Computed values

Q: What does r2SCAN+rVV10 give for B2ONF [Cmcm]?
A: The E_form is -2.17 eV/atom.

Q: What does r2SCAN meta-GGA give for La2NiSi [Amm2]?
A: The E_form is -0.57 eV/atom.

Task: estimate the r2SCAN meta-GGA result for GaRhSiO5 [Pnnm].
Answer: E_form -2.01 eV/atom

Task: estimate the r2SCAN meta-GGA result for CsPt4Cd4 [P4/mmm].
Answer: E_form -0.25 eV/atom

Q: What does DFT-LDA give for Ti2GaGe [P4/mmm]?
A: The E_form is -0.54 eV/atom.

Q: What does r2SCAN meta-GGA give for Ti5Si3Te [P21/c]?
A: The E_form is -0.80 eV/atom.

Task: estimate the r2SCAN meta-GGA result for MgZn3BeSe5 [P3m1].
Answer: E_form -0.92 eV/atom

Q: What does HSEsol give for LiP3H2 [P6122]?
A: The E_form is -0.21 eV/atom.

Q: What does r2SCAN meta-GGA give for CaZrP2 [P-3m1]?
A: The E_form is -1.36 eV/atom.

Q: What does r2SCAN+rVV10 give for Cs12Br13 [P2/m]?
A: The E_form is -1.96 eV/atom.

Q: What does r2SCAN+rVV10 give for Rb2BeSiTe2Se2 [C2/c]?
A: The E_form is -0.89 eV/atom.

Q: What does DFT (PBEsol) give for TaRh6In5 [Cmmm]?
A: The E_form is -0.46 eV/atom.